Simulation summary

crystal  space group  system  method  remark  magnetic moment [μB/atom]  experiment
CrPt9Cu2  No. 123  -  DFT (PBEsol)  -  0.22  -
Mn7CuO8  P4/mmm  -  DFT-LDA  not the ground state  2.09  -
Rh4Ni  No. 166  -  HSE06 hybrid DFT  -  0.33  -
SrCaFeN2  No. 12  under uniaxial strain of -2.25% in the [100] direction  AK13  -  0.00  -
RbCrSe2O8  P-3  on the lattice of RbCrS2O8  HSE06 hybrid DFT  -  0.25  -
rhombohedral BiFeO3  R3c  +5.4% shear strain between [0001] and [11-20]  TM  -  0.00  BiFeO3 (perovskite): saturation moment per atom 0.01 μB (in a saturating field, 5 K, weak ferromagnetism of canted antiferromagnet, epitaxial film, SQUID magnetometry)
Mn3Si  No. 223  at 6 GPa  HSE06 hybrid DFT  doubtful: the cell isn't fully relaxed  2.58  -
RuCoCuAl  No. 99  +4.5% shear deformation between [001] and [110]  DFT (PBEsol)  -  0.40  -
IrNi3Co6Al2  No. 156  using the IrNi3Ag6Al2 cell parameters  AM05  -  1.02  -
NiVO4  No. 13  -  r2SCAN meta-GGA  -  0.17  -
Hf3Co3Cu4  No. 156  -  optPBE-vdW  -  0.49  -
CrMn2  Fd-3m  on the lattice of WMn2  MS2  doubtful  0.22  -